rev-vdW-DF2 predicts that h-boron nitride (P6₃/mmc) (uniaxial strain ∥ [1-100]: +1.5%) (remark: doubtful) has a hole mass (harmonic mean over directions) of 0.976 m_e. GLLB-SC gives germanium disulphide (I-42d) ((100) biaxial strain, ε = +1%) a hole mass (harmonic mean over directions) of 0.760 m_e. r2SCAN meta-GGA predicts that lead zirconium selenide (PbZrSe₃) (Pnma) has a hole mass (harmonic mean over directions) of 0.784 m_e. DFT-LDA predicts that potassium bismuth niobium oxide (KBi₂NbO₆) (R3) (remark: doubtful) has a hole mass (harmonic mean over directions) of 2.201 m_e. PBEsol+D3(BJ) gives AgCd2GaS4 (Pmn21) (-2.4% uniaxial strain along [001]) a hole mass (harmonic mean over directions) of 0.424 m_e. r2SCAN meta-GGA predicts that CaZn5Se2Te4 (P3m1) has a hole mass (harmonic mean over directions) of 0.462 m_e. DFT-LDA gives HfSi₃C₄ (Amm2) a hole mass (harmonic mean over directions) of 1.671 m_e. OFR2 predicts that disilver sulfide (Cmcm) has a hole mass (harmonic mean over directions) of 0.511 m_e. When Ag2S (β) is measured, the hole mass is 0.23 m_e.